DFT results

| Compound | System | Functional | Remark | Adsorption energy prior to reaction, negative for binding [eV] | Reaction energy ΔE, separated reactants → separated products [eV] | Reaction energy ΔE, separated reactants → adsorbed products (before desorption) [eV] | Desorption energy of the gaseous product [eV] |
|---|---|---|---|---|---|---|---|
| low-cristobalite SiO2(101) with 4.9 single silanol groups per square nanometre | reaction O-H* + GaMe3 → O-GaMe2* + CH4 (first ligand exchange), in-plane supercell area 1.63 nm² | ωB97M-V//r2SCAN+rVV10 with a CCSD(T) cluster correction | not checked against measurements | -0.80 | -1.45 | -1.66 | 0.21 |
| Si(001)-(2×1):H with rebonded SB steps | reaction SiCl4(g) + H* → SiCl3* + HCl(g) (exchange with a surface group; the two bonds swap partners) at a surface Si atom that is rebonded to a step, in-plane supercell area 4.73 nm² | ωB97M-V//r2SCAN+rVV10 | not checked against measurements | -0.48 | 0.33 | 0.04 | 0.29 |